[HSE06] Ti2NbSn [No. 123], neutral Sn vacancy (V_Sn), 32-atom simulation cell: electronic density of states near the Fermi level (within about 0.4 eV) = 0.754 states/eV per atom
[r²SCANh] Cd4Hg3S6Se [No. 1]: theoretical maximum gap around the Fermi energy = 1.051 eV, theoretical ε(lowest unoccupied) − ε(highest occupied) = 1.051 eV
[rVV10+U] alpha-UO3 [P-3m1], (10-10) surface, 19.5 Å film: surface energy σ = 0.87 J/m^2
[r²SCAN+SOC] Pt2GeSi [No. 26], neutral Pt vacancy (V_Pt) (site 1 of 4), relative to the pure elements, supercell of 32 atoms (remark: doubtful: it includes the strain energy of another functional's geometry): E_form = 1.34 eV
[r²SCAN+SOC] Ta4C2SiGe [P-6m2]: electronic density of states near the Fermi level (within about 0.4 eV) = 0.310 states/eV per atom
[TM] purple plague (AuAl2) [No. 225], Si-on-Al substitution (Si_Al), substitution level 1/16: energy of substitution = 0.59 eV
[HSEsol] Ca3TaNb3N8 [No. 166], neutral Ca vacancy (V_Ca), 30-atom simulation cell: electronic density of states near the Fermi level (within about 0.4 eV) = 0.182 states/eV per atom
[HSE06] TaW7 [No. 200], Zr-on-Ta substitution (Zr_Ta), substitution level 1/8 (remark: doubtful): electronic density of states near the Fermi level (within about 0.4 eV) = 0.421 states/eV per atom
[SCAN+rVV10] BaCuAg2In [No. 107]: theoretical E_g = 0.00 eV
[optB88-vdW] Mg2Co3CuO8 [R3m], Ir substituting for Co, 1 in 6 (remark: doubtful: the moment doesn't fit the electron count, so bands are partly filled on this k-mesh): total spin moment per cell = 3.421 μB, maximum spin magnetic moment on a single atom = 0.418 μB
[HSE06] HfAu2In [No. 225], Zn-on-In substitution (Zn_In), substitution level 1/8 (remark: doubtful): energy of substitution = -0.33 eV
[r2SCAN] Hf6VSb2 [No. 157], neutral vanadium-on-Sb antisite defect, 27-atom simulation cell: electronic density of states near the Fermi level (within about 0.4 eV) = 0.811 states/eV per atom